First-principles data

When SrCa₆Pb intermetallic [P4/mmm, no. 123] is calculated with DFT-PBEsol, the density of states within about 0.4 eV of the Fermi level is 0.890 states/eV per atom. When Nb₃Ga₂ intermetallic [P4/mbm, no. 127] is calculated with DFT-r2SCAN, the density of states within about 0.4 eV of the Fermi level is 0.396 states/eV per atom. When neutral antisite C on the W sublattice (CW) (site 2 of 2) in WSiC₂ [P3m1, no. 156] (-0.5% biaxial epitaxial strain on (0001) (ordered-phase indexing), 32-atom simulation cell) is calculated with DFT-PBEsol, the density of states within about 0.4 eV of the Fermi level is 0.300 states/eV per atom. We ran DFT-r2SCAN on the lanthanum ruthenium aluminum boride LaRu₂Al₂B [P4/mmm, no. 123] and found that its density of states within about 0.4 eV of the Fermi level is 0.376 states/eV per atom. We ran DFT-r2SCAN on molybdenum mononitride (MoN) [P6₃/mmc, no. 194] and found that its density of states within about 0.4 eV of the Fermi level is 0.383 states/eV per atom. We ran DFT-PBEsol on a neutral B interstitial in ThRu2B2 [Fddd] (30-atom cell) and found that its density of states within about 0.4 eV of the Fermi level is 0.406 states/eV per atom. We ran DFT-PBEsol on the iron nickel boride FeNi₃B₄ [Pm, no. 6] and found that its density of states within about 0.4 eV of the Fermi level is 0.445 states/eV per atom and its energy of mixing from FeB and NiB in the Pnma structure is -26.47 meV/atom. When Ag₂InSn intermetallic [P4/mmm, no. 123] is calculated with DFT-r2SCAN, the density of states within about 0.4 eV of the Fermi level is 0.323 states/eV per atom. We ran DFT (LDA) on a neutral vacant Mg site (VMg) in antifluorite dimagnesium stannide (simulation box of 24 atoms) (remark: doubtful) and found that its density of states within about 0.4 eV of the Fermi level is 0.245 states/eV per atom. When the platinum palladium nickel silicide PtPd₂NiSi₄ [Pm, no. 6] is calculated with PW91, the density of states within about 0.4 eV of the Fermi level is 0.265 states/eV per atom. We ran DFT-PBEsol on a Cu dopant on a Li site (CuLi) in LiAg₃ intermetallic [P6₃/mmc, no. 194] (doped with 16.7% copper) (remark: doubtful) and found that its density of states within about 0.4 eV of the Fermi level is 0.252 states/eV per atom. When LaZn₃Pb₂ intermetallic [P6/mmm, no. 191] is calculated with DFT-PBE (remark: doubtful), the density of states within about 0.4 eV of the Fermi level is 0.490 states/eV per atom. When a Sb dopant on a Mo site (SbMo) (next to 2 Mo, 2 Se and 4 Te) in MoSeTe [Pm, no. 6] (doped with 12.5% antimony) is calculated with DFT (LDA), the density of states within about 0.4 eV of the Fermi level is 0.411 states/eV per atom. We ran rSCAN on CuMg intermetallic [Pm3̄m, no. 221] and found that its density of states within about 0.4 eV of the Fermi level is 0.276 states/eV per atom. We ran DFT (LDA) on the molybdenum vanadium rhenium sulfide Mo₂VReS₈ [Pmm2, no. 25] and found that its density of states within about 0.4 eV of the Fermi level is 0.404 states/eV per atom. When a Zn dopant on a Ge site (ZnGe) in WGeSi [I4mm, no. 107] (sublattice concentration 1/9) is calculated with DFT-PBEsol, the density of states within about 0.4 eV of the Fermi level is 0.244 states/eV per atom.